DFT results

With DFT-LDA, we obtain for PbZnSSe (space group Pmm2) a ΔE_f of -0.4 eV per atom.
With RPBE, we obtain for tetragonal ordered PbZr0.5Ti0.5O3 (space group P4mm, No. 99) a calculated E_gap of 1.7 eV.
Calculations on Pt2Ir2SiGe3 (space group Pm) with GGA-PBE yield a ΔE_f of -0.5 eV per atom.
Calculations on Mo3Fe3Sn2 (space group Amm2) with MACE-MPA-0 (machine-learned potential) yield a mean atomic volume of 16 Å3/atom.
Calculations on rhombohedral Rb3Y2P3 (space group R-3m, No. 166) with GGA-PBEsol yield a N(E) within ~0.2 eV of E_F of 0.516 states/eV per atom.
Calculations on Cd5SSe2Te2 (space group R3m) with HSE06 hybrid DFT yield a calculated minimum vertical band gap of 0.892 eV.
With HSE06@PBE, we obtain for KTlAl2F8 (space group Cmmm) (+2% biaxial strain in the (001) plane, other dimensions held) a calculated minimum vertical band gap of 7.266 eV.
With SevenNet-l3i5 (machine-learned potential), we obtain for monoclinic Ga2Al2GeO8 (space group Cm, No. 8) (ε_biax = -0.8% in the (001) plane) a mean atomic volume of 11 Å3/atom.
With PBE+U, we obtain for CuZnO2 (space group P3m1) a N(E) within ~0.2 eV of E_F of 0.556 states/eV per atom and an average electron speed at the Fermi level of 2.584 10⁵ m/s.
With GGA-PBE, we obtain for CoNiSi2 (space group P21) a cell length a of 4.459 Å, a b-axis lattice constant of 4.465 Å, a cell length c of 4.469 Å, a mass density of 6.487 g/cc, an average distance from each atom to its closest neighbor of 2.338 Å and a conventional unit-cell parameter β of 90.29 deg.
With GW (G0W0@LDA), we obtain for trigonal InGaAlP3 (space group P3m1, No. 156) (ε_biax = +2% in the (0001) plane) a calculated minimum vertical band gap of 1.659 eV.
With PET-OMat-S (machine-learned potential), we obtain for cubic ScPtCdAl (space group F-43m, No. 216) (remark: without LO-TO splitting) an ω_max(Γ) of 263 cm^-1.
With GGA-PBEsol, we obtain for Sc2AlN3 (space group P-3m1) (remark: without LO-TO splitting) an ω_max(Γ) of 698 cm^-1.
With GGA-PBE, we obtain for rock-salt HfC ((001) plane strained biaxially by -3%, remaining dimensions unchanged) a lowest zone-centre optic mode frequency (negative when imaginary) of 413.2 cm^-1.
Measurements on unstrained ZrN (cubic, Fm-3m) find a Young's modulus of 500 GPa. Measurements on unstrained ZrN (rock salt, Fm-3m) find a shear modulus of 153 GPa (average shear modulus). With CHGNet 0.3.0 (machine-learned potential), we obtain for cubic ZrN (space group Fm-3m, No. 225) (fixed TiN cell) a Hill shear modulus of 116.2 GPa, a Young's modulus (Voigt–Reuss–Hill average) of 333.4 GPa, a C11 of 1301 GPa, a C12 of 623.8 GPa, a C44 of 45.53 GPa and a Hill-averaged Poisson ratio of 0.435.
With GGA-PBEsol, we obtain for monoclinic Ag2GeO2 (space group C2/c, No. 15) (+3% uniaxial strain parallel to [001]) a cell length a of 8.095 Å, a b-axis lattice constant of 8.510 Å, a cell length c of 5.695 Å, a mass density of 6.941 g/cc, an average distance from each atom to its closest neighbor of 1.993 Å and a min. O–1NN distance of 1.918 Å.